formula  system  method  remark  result
hydroxylated m-HfO2(-111) with terminal and bridging OH coverages of 2.3 and 2.3 nm⁻²  O atom (bonded to C; one of 3 alike) of intact adsorbed dicobalt hexacarbonyl tert-butylacetylene, 0.76 nm⁻² coverage  r2SCAN ΔSCF on r2SCAN+rVV10 geometries  its lab check passed, but had no case like this; less sure, as electrons probably drifted into a level that the hole pulls down  BE(O 1s) relative to E_vac of the surface prior to adsorption (single-line experimental calibration) 539.30 eV; O 1s BE shift from the substrate signal 4.10 eV; ΔBE_final(O 1s) vs. substrate peak 0.82 eV
a-SiO2 (4.1 OH/nm²)  surface O atom (bonded to Si, and to Nb of the adsorbate; level with the adsorbate-free surface's top heavy atom; one of 2 alike) beside the adsorbed product of the step O-H* + O-NbCl4* → (O)2NbCl3* + HCl (earlier: NbCl5 binds at O-H and loses Cl as HCl), 0.69 nm⁻² coverage  r2SCAN ΔSCF on r2SCAN+rVV10 geometries  its lab check passed, but had no case like this; one small patch, and a learned potential made the glass; the surface is metastable, as it has a lower form; the product may have lower forms  BE(O 1s) relative to E_vac of the surface prior to adsorption (single-line experimental calibration) 537.52 eV; O 1s BE shift from the substrate signal -0.69 eV; ΔBE_initial(O 1s) vs. substrate peak 0.23 eV; ΔBE_final(O 1s) vs. substrate peak -0.92 eV